Calculated properties

1. the reaction Rh(acac)3* → Rh(CH3C(O)CHC(CH2)O)(acac)2* + H* on Rh(211) precovered with 5.6 NH per nm², 1.78 nm² cell, acac: acetylacetonate: RPBE//rev-vdW-DF2 (remark: it binds differently on the clean surface) transition-state destabilization relative to the clean surface, both energies referenced to the gas (positive = less stable) 0.33 eV
2. step CH₃CH₂OH* → CH₂CH₂OH* + H* on DMBD-precovered Ru(0001) (1.3 DMBD/nm²), 1.59 nm² cell, dmbd: 2,3-dimethylbutadiene: r2SCAN+rVV10//rev-vdW-DF2 (remark: the same calculation in rev-vdW-DF2 missed its lab check on clean surfaces' barriers; the clean surface's cell may differ in width) transition-state destabilization relative to the clean surface, both energies referenced to the gas (positive = less stable) 0.21 eV
3. the reaction MoOCl4* → MoCl4* + O* on Mo(321) precovered with 7.2 Cl per nm², 1.11 nm² cell: r2SCAN+rVV10//rev-vdW-DF2 (remark: the same calculation in rev-vdW-DF2 missed its lab check on clean surfaces' barriers; the layer rearranges into a higher form than its reference, and a lower one may exist; the clean surface's value is doubtful; further bonds break past the saddle) transition-state destabilization relative to the clean surface, both energies referenced to the gas (positive = less stable) 3.86 eV